crystal; system; theory; remark; ¹⁷O C_Q [MHz]
InGaZnO4 in the amorphous phase; "O atom (bonded to 1 In, 1 Ga and 1 Zn; 2.46 Å from the defect) at an O vacancy holding one H (charge -1; as H on metal; the missing O was bonded to 2 In, 1 Ga and 1 Zn; nearest metals Zn at 1.6 Å, Ga at 2.2 Å, In at 2.4 Å, Ga at 3.1 Å and In at 3.3 Å)"; HSE06 on r²SCAN geometries; "such values missed their lab check; a learned potential made the glass; metals trap two of the electrons, and in HSE06 such forms are almost never as stable as charge +1"; -3.98